DFT results

intermetallic AlCrRh4Ga2 (#123) | hybrid DFT (HSE06) | net magnetization 0.00 μB/atom
Ge4SeTe3 (Pm), +1.6% uniaxial strain along [100] | evGW0@r2SCAN | calculated band gap 0.17 eV
intermetallic CrAl3 (#139) | PET-OMat-S (machine-learned potential) (remark: not the ground state) | volume 14.7 Å^3/atom
C2H6Cl2SO (#4), at 4 GPa | PET-MAD-S 1.6+D3(BJ) (machine-learned potential) (remark: without LO-TO splitting) | highest phonon wavenumber at q = 0 (without LO–TO splitting) 3240 1/cm
indium aluminum antimonide In2AlSb3 (#139), [110] axis strained uniaxially by -3% | MACE-MPA-0 (machine-learned potential) | volume 26.6 Å^3/atom
Ba3Tb2O5Cl2 (#139), (110) in-plane biaxial strain of -1.2% | SevenNet-l3i5 (machine-learned potential) | strain energy Es 2.460 meV/atom | mean in-plane stress (negative in compression) -1.596 GPa
intermetallic CrCu3 (#139) | DFT (r2SCAN) | formation enthalpy 0.12 eV/atom
LiSb3O4Br2 (#38), (100) in-plane biaxial strain of -1% | DD-RSH-CAM | calculated lowest direct band-gap energy E_dir 3.946 eV
intermetallic IrRh3Pt12 (#44) | DFT-PBEsol | density of states N(E) averaged over approximately EF ± 0.4 eV 1.572 states/eV per atom
Rb2SiAsP (#46), in the K2SiAsP lattice | DFT-PBEsol | effective mass of electrons 0.66 m₀
La3Co2O7 (I4/mmm) | MACE-MPA-0 (machine-learned potential) | bulk modulus B0 131 GPa
Cd2MgS2Se (#44) | DFT (r2SCAN) | effective mass of electrons 0.19 m₀
Pb5Ge2Sn3 (#44), (010) in-plane biaxial strain of +1% | PET-MAD-S 1.6 (machine-learned potential) | volume 36.2 Å^3/atom
hafnium silicide Hf3Si2 (#127) | DFT (LDA) | density of states N(E) averaged over approximately EF ± 0.2 eV 0.693 states/eV per atom
intermetallic Ru7Al2 (#164) | BEEF-vdW | net magnetization 0.19 μB/atom
Cd2Hg2STe3 (#156), (0001) in-plane biaxial strain of -1% | DFT (r2SCAN) | volume 32.5 Å^3/atom